Calculated properties

the reaction HCOOH* → HCO* + OH* on Ru(0001)
functional: rev-vdW-DF2
remark: not checked against measurements
reaction energy with each species adsorbed separately: -0.51 eV

bare Co(0001), reaction Ru(EtCp)2 → Ru(EtCp)* + EtCp* (Ru(EtCp)2 = bis(ethylcyclopentadienyl)ruthenium), 0.84 nm² cell
functional: rev-vdW-DF2//r²SCAN+rVV10
remark: not checked against measurements
reaction energy from the separated reactants to the adsorbed products, with the surface annealed: -1.90 eV

mono-Cl-terminated Si(111), one Cl per top-layer Si, etch step (*Si)2SiCl2 + F(g) → (*Si)SiCl2F + *Si• (F• breaking the Si-Si back bond; once the site has reacted with 1 Cl2), periodic surface cell, 1.15 nm² in area
functional: HSE06-D3(BJ)//r²SCAN+rVV10
remark: not checked against measurements; an adsorbed atom starts beneath the surface; includes the strain of a crowded layer; other bonds change too
reaction energy relative to the separated reactants: -4.40 eV

the reaction Al(CH3CH(CH2)CH3)2(Me-amd)* → Al(CH3CH(CH2)CH3)2* + Me-amd* on Al/Co-terminated CoAl(110), Me-amd: N,N'-dimethylacetamidinate
functional: RPBE//rev-vdW-DF2
remark: this method puts whole depositions too far uphill; the program warned about an electronic state
reaction energy with each species adsorbed separately: -0.60 eV

a-Si:H with 10 at.% H (H12Si108 model), reaction Si-H + H2O → Si-OH + H2 of one molecule with one Si-H bond, at one 1.49 Å bond picked as typical, with the attacked Si bonded to H at 1.49, H at 1.49, Si at 2.34 and Si at 2.36 Å, and the leaving H to 1 Si
functional: r²SCAN on r²SCAN+rVV10 geometries
remark: the same calculation in r2SCAN+rVV10 missed its lab check on reaction energies; a learned potential made the glass; some cells of the glass have a lower form
reaction energy (relative to the gas-phase molecule and pristine glass, by-product in the gas phase, negative if exothermic): -0.51 eV

surface reaction C2H6_ads → C2H5_ads + H_ads on NiAl(110), Al/Ni termination
functional: r²SCAN+rVV10//rev-vdW-DF2
remark: not checked against measurements
reaction energy with each species adsorbed separately: 0.62 eV

amorphous Al2O3 with 7.2 OH/nm², reaction O-H* + Hf(OiPr)4 → O-Hf(OiPr)3* + iPrOH (Hf(OiPr)4 = tetraisopropoxohafnium), 2.22 nm² of surface per supercell
functional: ωB97M-V//r²SCAN+rVV10
remark: not checked against measurements; one patch of a glass that a learned potential made; the slab has a lower form
E(adsorbed products) − E(separated reactants): -3.10 eV
ΔE_rxn (separated reactants → separated products): -2.29 eV
energy required to desorb the gaseous product: 0.81 eV

amorphous Si2N2O, reaction Si-N + H2 → Si-H + H-N of one molecule with one Si-N bond, at one 1.75 Å bond picked as typical, with the attacked Si bonded to 1 O and 3 N, and the leaving N to 3 Si at angles of 119° and 132° to the bond
functional: r²SCAN on r²SCAN+rVV10 geometries
remark: the same calculation in r2SCAN+rVV10 missed its lab check on reaction energies; a learned potential made the glass
ΔrE relative to the infinitely separated molecule and glass, negative if exoergic: 1.80 eV

CH3CH2CH2* → CH3CHCH2* + H* step on the Ni-terminated δ-Ni2Si(100) slab (axes b < a < c)
functional: rev-vdW-DF2
remark: not checked against measurements
reaction energy with each species adsorbed separately: -0.27 eV

borophosphosilicate glass (BPSG) with 3 B and 2 P atoms per 14 Si atoms (Si28B6P4O75 cell), reaction P-O + H2O → P-OH + H-O of one molecule with one P-O bond, one site selected for a low-lying product, d(P–O) = 1.58 Å, ∠P–O–Si = 122°, attacked P with 4 O neighbors, leaving O with 1 P and 1 Si
functional: PBE0-D3(BJ) on r²SCAN+rVV10 geometries
remark: the same calculation in r2SCAN+rVV10 missed its lab check on reaction energies; the glass is a bond-switching model; other bonds change too
ΔrE relative to the infinitely separated molecule and glass, negative if exoergic: -0.71 eV

amorphous Si3N4 surface with 4.3 NH2 nm⁻² and 4.3 NH nm⁻², reaction N-H* + HfCp(NMe2)3 → N-Hf(C5H5)(NMe2)2* + HNMe2 (HfCp(NMe2)3 = (cyclopentadienyl)tris(dimethylamido)hafnium) at a full inhibitor layer of CF3COOH (bound by CF3COOH + NH2* → C2O2F3* + NH3; 3.4 per nm²), less one molecule per cell,, 1.16 nm² of surface per supercell
functional: r²SCAN+rVV10
remark: not checked against measurements; its edge-sharing tetrahedra may be unusually reactive; one patch of a glass that a learned potential made; the slab has a lower form
E(adsorbed products) − E(separated reactants): 0.41 eV
ΔE_rxn (separated reactants → separated products): -0.08 eV

reaction Cu(hfac)* → Cu(CF3C(O)CC(CF3)O)* + H* on Cu(111), hfac: hexafluoroacetylacetonate
functional: rev-vdW-DF2
remark: this method puts whole depositions too far uphill
reaction energy with each species adsorbed separately: 0.83 eV